1. Fe1 La8 Ni2 (C2/m, No. 12): r²SCAN C<sub>44</sub> 7.0 GPa, C<sub>55</sub> 10.6 GPa, C<sub>66</sub> 9.9 GPa, C<sub>15</sub> -5.1 GPa, C<sub>25</sub> -0.9 GPa, C<sub>35</sub> 3.4 GPa